We ran r²SCAN+rVV10, at 0 K, by one route on orthorhombic MoO<sub>3</sub>·H<sub>2</sub>O in No. 36 and found that its spontaneous polarisation is 37.4 μC/cm².

When Pr3Pt2 in R-3 is calculated with r²SCAN+rVV10, the spin polarisation of the current, negative for the minority spin is 0.0 %, the root-mean-square Fermi velocity is 2.20 10⁵ m/s, the lowest plasma frequency of any direction is 2.11 eV, the resistivity times mean free path is 26.7 10⁻¹⁶ Ω m², the resistivity times mean free path, along the best axis is 26.1 10⁻¹⁶ Ω m² and the resistivity times mean free path, along the worst axis is 26.9 10⁻¹⁶ Ω m².

When hexagonal GeAs in No. 194 is calculated with r²SCAN+rVV10, the magnetic moment is 0.0 μB/atom.

When CrB-type YSi in Cmcm is calculated with phonons alone in r²SCAN, at 300 K, the mean free path of electrons at 300 K in r2SCAN is 8.3 nm.